Within r²SCAN, S trapped at a vacancy of Al in Ru2Al3 (I4/mmm) (the lowest of the inequivalent Al sites, S next to 4 Ru and 5 Al) is found to have a smallest ħω of the three localized S modes in a rigid host lattice of 39 meV, a S vibrational energy ħω (middle of three modes, frozen host lattice) of 40 meV and a ħω_max of the three S modes (fixed host) of 40 meV.